{"formula": "Na2Tl2Cl7", "sg": "C2/m", "xc": "HSE", "calculated band gap [eV]": 0.00}
{"formula": "Rh4SnSb", "sg": "Cmcm", "xc": "r²SCAN", "plasma frequency [eV]": 3.06, "rms Fermi velocity [×10⁵ m/s]": 2.81, "resistivity times mean free path [×10⁻¹⁶ Ω m²]": 17.2, "lowest plasma frequency [eV]": 2.27, "highest plasma frequency [eV]": 3.66, "resistivity times mean free path along best axis [×10⁻¹⁶ Ω m²]": 13.6}
{"formula": "Pd2ZnAl8", "sg": "C2/m", "xc": "r²SCAN", "bulk modulus [GPa]": 110}
{"formula": "Pt4B3", "sg": "C2/c", "xc": "r²SCAN", "elastic constant (C11) [GPa]": 277, "elastic constant (C12) [GPa]": 205, "elastic constant (C13) [GPa]": 201, "elastic constant (C22) [GPa]": 393, "elastic constant (C23) [GPa]": 161, "elastic constant (C33) [GPa]": 315}
{"formula": "C14H8F16I2N2", "sg": "P-1", "xc": "r2SCAN+rVV10", "electrons per atom (filled shells, I 5p)": 4.9, "band centre from the valence band top (filled shells, I 5p) [eV]": -0.37, "electrons per atom (filled shells, F 2p)": 5.2, "band centre from the valence band top (filled shells, F 2p) [eV]": -5.52}
{"formula": "Ni7ZnP2", "sg": "I4/mmm", "xc": "r²SCAN", "field gradient Vzz (Zn) [×10²¹ V/m²]": -0.68, "field gradient's asymmetry (Zn)": 0.00, "quadrupole coupling size (Zn) [MHz]": 1.99, "highest NQR line (Zn) [MHz]": 0.597, "field gradient Vzz (P) [×10²¹ V/m²]": 0.69, "field gradient's asymmetry (P)": 0.00}
{"formula": "Sn2BiAs", "sg": "R-3m", "xc": "r2SCAN+rVV10", "unscreened plasma energy of free electrons [eV]": 8.57, "least unscreened plasma energy over polarisations [eV]": 8.26, "lowest plasmon [eV]": 14.94, "plasmonic quality −ε1/ε2 at 633 nm": 1.7, "sunlight absorbed by an opaque piece [%]": 15, "daylight through a 10 nm film [%]": 15}
{"formula": "ZrSi2-type titanium digermanide", "xc": "r²SCAN", "mean interband ε2 from 800 to 2500 nm": 32}
{"formula": "GdPd2Au3", "sg": "Imm2", "xc": "r²SCAN", "calculated band gap with spin-orbit coupling [eV]": 0.00}
{"formula": "Ba3CeTiS6", "sg": "R-3c", "xc": "r2SCAN+rVV10", "magnetisation [T]": 0.040}
{"formula": "Rb2MgBe2Se4", "sg": "C2/m", "xc": "r²SCAN", "mean Bader basin volume (Rb) [Å³]": 27.4, "mean Bader basin volume (Mg) [Å³]": 6.2, "mean Bader basin volume (Be) [Å³]": 2.5, "mean Bader basin volume (Se) [Å³]": 37.8}
{"formula": "Y2ScPd9", "sg": "P4/mmm", "xc": "r²SCAN", "field gradient Vzz (Y) [×10²¹ V/m²]": 0.00, "field gradient Vzz (Sc) [×10²¹ V/m²]": -0.13, "field gradient's asymmetry (Sc)": 0.00, "quadrupole coupling size (Sc) [MHz]": 0.708, "highest NQR line (Sc) [MHz]": 0.152}
{"formula": "Sc4Ni2PdIn", "sg": "R-3m", "xc": "r²SCAN", "mean Bader charge (Sc) [e]": 1.50, "mean Bader charge (Ni) [e]": -1.41, "mean Bader charge (Pd) [e]": -1.92, "mean Bader charge (In) [e]": -1.26}
{"formula": "PaWO4", "sg": "I-4m2", "xc": "r2SCAN+U shifted to the HSE06 gap", "refractive index at 589 nm (across c)": 2.49, "refractive index at 589 nm (along c)": 2.84}
{"formula": "La4SnGeTe2", "sg": "P2/m", "xc": "HSE", "calculated band gap [eV]": 0.00}
{"formula": "CsHoSnCl6", "sg": "P312", "xc": "r2SCAN+rVV10", "field gradient Vzz (Cs) [×10²¹ V/m²]": -1.53, "field gradient's asymmetry (Cs)": 0.00, "quadrupole coupling size (Cs) [MHz]": 0.127, "highest NQR line (Cs) [MHz]": 0.027, "field gradient Vzz (Sn) [×10²¹ V/m²]": 1.18, "field gradient's asymmetry (Sn)": 0.00}